DFT results

compound & system & functional & remark & (+5/+4) charge transition level above the a-InGaZnO$_{4}$ VBM [eV] \\
\hline
C on O's site with added H near the interface of amorphous SiO2 on amorphous InGaZnO4 (model 2) & 6.6 Å into the amorphous InGaZnO4 from interface 1 & r2SCAN & one site in one model; a metastable level in HSE06; the glass itself may hold the carrier; the passivant doesn't stay bonded at the defect; the defect moves or rebonds away from this site; a nearby site is lower; a lower state of another sort isn't counted; includes a wider rearrangement of the stack; an unsure charge correction; its depth differs with its charge; the same calculation in HSE06 missed its lab check & 0.87 \\